Simulation summary

Mg on Ga's site with added H near the interface of Si3N4 on the polar faces of GaN, distance from interface 1 5.9 Å, within GaN, (0001) Ga-face in contact with Si3N4 by HSE06 hybrid DFT (remark: one site in one model; not checked against measurements) -> E_b,H (positive if bound) w.r.t. interstitial H 4.9 Å into GaN at E_F = E_V(GaN) 0.23 eV, dissociation energy to interstitial H 4.9 Å inside the GaN, Fermi level at the middle of the GaN band gap 0.23 eV, energy gained by moving H from an interstitial site 4.9 Å into GaN to the bound site, E_F at the conduction-band edge of GaN 0.23 eV